{"compound": "a free-standing (100) film of 6 cation layers cut from polar orthorhombic (Pca21) Hf0.5Zr0.5O2", "system": "polar axis c, Hf and Zr in alternate planes, 1×2 cell, bare, doped with 2 In for Hf and 1 O vacancy per 51 Å² cell, dopants in the middle layers", "method": "r²SCAN+rVV10", "remark": "not checked against measurements; the doped film is only metastable", "average effective coordination number of In": 5.55, "average In bond length [angstrom]": 2.150, "mean Bader charge q_B of indium [e]": 1.96, "shortest interatomic distance d(In–In) [angstrom]": 3.65, "smallest separation between indium and a vacant oxygen site [angstrom]": 2.16, "mean per-bond change in bond vector at large distances from the dopants [angstrom]": 0.13}